Formula, Symmetry, Case, Functional, Remark, Interstitial F–vacancy binding energy without zero-point correction (positive = attractive) [eV], "F–vacancy binding energy (relative to interstitial F, positive for attraction, with r2SCAN ZPE correction) [eV]"
Ta4N5, I4/m, "F trapped at a vacancy of Ta, F next to 2 Ta and 3 N", PBEsol on rescaled r²SCAN geometries, not checked against measurements, 1.13, 1.13